Computed values

Calculations on AsCs₄O₃ (R3̄m) with DFT-HSE06 yield a calculated E_gap of 0.0 eV.
With DFT-r2SCAN, we obtain for magnesium titanium molybdenum oxide (MgTiMoO₆) (P3) a net magnetic moment μ of 0.0 Bohr magnetons per atom.
With G0W0@r2SCAN, we obtain for potassium magnesium zinc arsenide (K₂MgZnAs₂) (Ibam) (start: r²SCAN) a smallest direct quasiparticle gap from G0W0 on top of r2SCAN of 2.01 eV and a difference between the direct and fundamental band gaps (G0W0 from r2SCAN) of 0.04 eV.
With DFT-r2SCAN, we obtain for rhenium technetium carbide (Re₃TcC₂) (P6₃/mmc) a shear modulus of elasticity of 268 GPa and a Young's modulus (Y) of 660 GPa.
Calculations on rubidium aluminum titanium nitride (RbAlTi₂N₄) (R3̄m) with r2SCAN+rVV10 yield a calculated smallest direct band-gap energy Eg,dir of 2.12 eV.
Calculations on tantalum gold sulfide (Ta₁₄AuS₂) (I4/mmm) with DFT-r2SCAN yield a ΔEf of -0.2 eV/atom.
With DFT-r2SCAN, we obtain for palladium silicide (PdSi₉) (P3̄m1) a mass per unit volume of 3.08 g/cc, a decomposition energy ΔEd (compound minus competing phases) of 51 meV atom⁻¹, a cohesive energy of 4.66 eV/atom and an electronic DOS g(EF) of 0.07 per eV per atom.
With DFT-r2SCAN, we obtain for the (213̄0) MgZn2-type Os₂Zr surface a surface energy of 2.9 J/m².
Calculations on rubidium sodium ruthenium bromide (Rb₂NaRuBr₆) (P2₁/c) (double counting: following, kelvin: 600) with PBEsol+DMFT at 600 K yield a magnetic-ion contribution to the states at the poorer edge of the DMFT gap (0 if there is no gap or a wide band sets it) of 75 %.
With DFT-r2SCAN, we obtain for N₂NaO₂Zr₃ (R3̄m) a calculated E_gap of 0.0 eV.
With DFT-HSE06, we obtain for magnesium aluminum nitride (Mg₃Al₂N₄) (P6₃/mmc) a calculated smallest direct band-gap energy Eg,dir of 3.30 eV, a mass per unit volume of 2.97 g/cc and a decomposition energy ΔEd (compound minus competing phases) of 63 meV atom⁻¹. As measured, Mg3Al2N4 (hexagonal) has a density of 3.05 g/cm³.
Calculations on Ca4Ni13 (R-3m) with DFT-r2SCAN yield a shear modulus of elasticity of 40 GPa and a Young's modulus (Y) of 104 GPa.
Calculations on GeTe₃Y (P2₁/c) with DFT-r2SCAN yield a net magnetic moment μ of 0.0 Bohr magnetons per atom.
Calculations on KCdP (P63/mmc) with DFT-HSE06 yield a calculated smallest direct band-gap energy Eg,dir of 1.03 eV.
With DFT-r2SCAN, we obtain for titanium molybdenum nitride (Ti₂₅Mo₅N₂₉) (P4/m) a shear modulus of elasticity of 185 GPa and a Young's modulus (Y) of 460 GPa.
With DFT-r2SCAN, we obtain for potassium cobalt tantalum nitride (K₃Co₂TaN₄) (P1̄) a volume of 19 Å³/atom.